Calculated properties

reaction Mo(cyclo[C(CHCH3)CHCHCHCHCH])(PhEt)* → Mo(PhEt)* + cyclo[C(CHCH3)CHCHCHCHCH]* on Mo(111), PhEt: ethylbenzene; rev-vdW-DF2 (remark: the barrier may be too low, as DFT didn't follow the whole path); d(Mo–C) at the transition state for the bond being cleaved: 2.95 angstrom; magnitude of the TS imaginary frequency with the slab atoms held fixed: 38 cm-1; net Bader charge of the adsorbate at the transition state: -1.84 e; E_ZPE(TS) − E_ZPE(IS): -0.01 eV